DFT results

the gas-phase dissociative electron attachment e⁻ + YFCl2 → YFCl + Cl⁻ was studied in B2GP-PLYP-D3(BJ)//ωB97X-D3(BJ) (remark: not checked against measurements), where its thermochemical threshold energy at 0 K equals 1.73 eV.
Within ωB97M-V with measured sublimation enthalpies, the reaction Ru(chd)(CO)3(g) + 3 N2O(g) → Ru(s) + C6H6(g) + 3 CO2(g) + H2(g) + 3 N2(g) (chd: 1,3-cyclohexadiene) (remark: this method missed its lab check) is found to have a reaction enthalpy at 298 K of -10.42 eV.
The etch step (*Ge)(*GeH)(*Si)SiH + HCl(g) → (*GeH)(*Si)SiHCl + *GeH (HCl breaking the Si-Ge back bond) on H-terminated Si0.5Ge0.5(100)-(2×1) with one H per dimer atom (at the Si that starts bonded to H at 1.49, Si at 2.36, Ge at 2.40 and Ge at 2.45 Å, whose 2.40 Å bond breaks, 1.22 nm² cell) was studied in transition-state theory on HSE06-D3(BJ)//r²SCAN+rVV10 (remark: r2SCAN+rVV10 missed its lab check on barriers; a lower path may exist; one random arrangement of the alloy), where its log10 of the rate of crossing the barrier in s⁻¹ (from the gas at 1 Torr, per free site, 25 °C) equals -16.9, its log10 of the rate of crossing the barrier in s⁻¹ (from the gas at 1 Torr, per free site, 250 °C) equals -8.3, its log10 of the rate of crossing the barrier in s⁻¹ (from the gas at 1 Torr, per free site, 600 °C) equals -3.6, its log10 of the rate constant of crossing the barrier in s⁻¹ (from the adsorbed state, 25 °C) equals -11.7 and its log10 of the rate constant of crossing the barrier in s⁻¹ (from the adsorbed state, 250 °C) equals -1.5.
Pd on the Si site in palladium monosilicide (#62) was studied in PBEsol + dilute-defect thermodynamics (remark: not checked against measurements), where its effective formation energy at low temperature (stoichiometric crystal) equals 1.60 eV.